DFT results

PBEsol gives rhombohedral I6 K2 Rb1 Y1 [R-3] a B_0 of 10 GPa.
MACE-MPA-0 (machine-learned potential) gives cubic Ba2 O6 Pd1 Y1 [Fm-3m] a B_0 of 112 GPa.
MACE-MPA-0 (machine-learned potential) gives tetragonal In1 N4 Sc2 Y1 [P4/mmm] a B_0 of 179 GPa.
PET-OMat-S (machine-learned potential) predicts that tetragonal In1 Ni1 Sn1 [P42/mmc] has a B_0 of 75 GPa.
LC-ωPBE predicts that cubic Ba2 Fe1 La1 O6 [Fm-3m] (remark: not the ground state) has a B_0 of 146 GPa.
PBEsol gives trigonal Ca2 Sb2 Sr1 [P-3m1] a B_0 of 33 GPa.
rVV10 predicts that trigonal ordered TaSe0.75S1.25 [P3m1] has a B_0 of 45 GPa.
PBEsol gives Ba4SnP [P4/mmm] a B_0 of 26 GPa.
PET-OMAD-S (machine-learned potential) predicts that tetragonal ordered CuAl0.5Ga0.5Te2 [I-4] has a B_0 of 54 GPa.
PBEsol gives orthorhombic Mo1 Pt1 Ru1 Ta1 [Pmmm] a B_0 of 291 GPa.
PET-OMat-S (machine-learned potential) predicts that cubic Cu4 Mg1 Sc1 [F-43m] has a B_0 of 97 GPa.
PET-OMAD-S (machine-learned potential) gives orthorhombic As1 La2 Se1 [Pmmn] a B_0 of 71 GPa.
HSE06 predicts that tetragonal Al2 Mn3 Nb1 [P4/mmm] has a B_0 of 89 GPa.
PBEsol gives orthorhombic B1 Ga1 Ti3 [Cmcm] a B_0 of 136 GPa.
PBEsol predicts that cubic Bi1 Nb1 Os1 [F-43m] has a B_0 of 180 GPa.
HSE06 gives tetragonal B1 Ni1 Rh2 Sc1 [P4/mmm] a B_0 of 206 GPa.
PBEsol gives K3AlGa2Sb3H3 [Cm] a B_0 of 27 GPa.
PBEsol gives tetragonal I1 O2 Sb1 Sn1 [I4mm] a B_0 of 51 GPa.
LDA gives trigonal ordered Ga0.5Al1.5NP [P3m1] a B_0 of 118 GPa.
LDA predicts that MgHfGa2 [P4/mmm] has a B_0 of 103 GPa.
PBEsol gives orthorhombic Ag1 Cd5 Pd2 [Cmmm] a B_0 of 110 GPa.
MACE-MPA-0 (machine-learned potential) predicts that CaAuZn2Pb [I4mm] has a B_0 of 39 GPa.
MACE-MPA-0 (machine-learned potential) gives Pd10MgZn [C2/m] a B_0 of 136 GPa.
MACE-MPA-0 (machine-learned potential) gives monoclinic Cd1 Li2 Se1 Sn1 Te3 [Cm] a B_0 of 25 GPa.